Computed values

At the HSE06 level, CrHfAs2 (P-3m1) (+1% biaxial strain in the (0001) plane) shows a net magnetic moment μ of 0.00 μB per atom. At the MACE-MPA-0 (machine-learned potential) level, Cu2Ba (P6/mmm, no. 191) shows a shear modulus (VRH average) of 18.62 GPa, a VRH Young's modulus of 47.64 GPa, a C11 of 66.08 GPa, a C12 of 30.20 GPa, a C13 of 23.00 GPa and a C33 of 46.48 GPa. According to HSE12, Ag4Ti3Sc (I4mm, no. 107) has a density of states within about 0.2 eV of the Fermi energy of 0.507 states/eV per atom. At the PBEsol level, AlCa3 (P4/mmm, no. 123) (keeping the Ca3Mg lattice) shows a mean NN distance of 3.680 Å and an avg. NN distance at the Al site (12 neighbors) of 3.680 Å. At the r2SCAN+rVV10 level, FeInF6 (P-1, no. 2) shows a net magnetic moment μ of 0.00 μB per atom. At the HSE06+BSE level, CuAu-ordered AlGaN2 (pressurized to 3 GPa) shows an index of refraction n at a wavelength of 589 nm accounting for electron-hole attraction of 2.331. At the r2SCAN+rVV10 level, Sn3Ge8Pb (P3m1, no. 156) (-0.75% (11-20) biaxial strain) shows a volume of 26.6 Å^3/atom. According to r2SCAN, AuCo2Fe2Ti (Imm2, no. 44) (+1% (001) biaxial strain) (remark: doubtful) has a longest Fe–neighbour distance in the first coordination sphere of 2.460 Å and a lattice strain perpendicular to the (001) planes of -0.928 %. At the HSE12 level, LaCd4Ba (F-43m, no. 216) shows a calculated bandgap of 0.00 eV. At the B3LYP level, Zn4MgS4Te (P1, no. 1) shows a calculated bandgap of 3.43 eV. At the r2SCAN level, ZrMg2O4 (Imma, no. 74) shows a CBM effective mass of 1.21 mₑ. According to PBEsol, Ti4La4SiGeO18 (Cm, no. 8) has a one-third of the trace of the high-frequency dielectric tensor of 5.067 and a long-wavelength index of refraction (isotropic average) of 2.251. According to LDA, PtTiSi (P63mc, no. 186) has a density of states within about 0.2 eV of the Fermi energy of 0.334 states/eV per atom, a shear modulus (VRH average) of 75.59 GPa, a VRH Young's modulus of 199.6 GPa, a relative energy vs. the Pnma polymorph of 91.66 meV atom⁻¹, a Hill-averaged Poisson ratio of 0.320 and a longitudinal wave velocity of the polycrystalline aggregate of 5.296 km s⁻¹. At the PBEsol level, MoVN2 (Pnnm, no. 58) shows a volume of 9.1 Å^3/atom. According to PBEsol+DMFT, InTi2N (R3m, no. 160) has a calculated bandgap of 0.00 eV. Experiment gives InTi2N (Cr2AlC type, P63/mmc) a band gap of 0 eV (a metal, no gap). According to r2SCAN, GaIn4As5 (Imm2, no. 44) has a lowest zone-centre optic mode frequency (negative when imaginary) of 47.62 1/cm.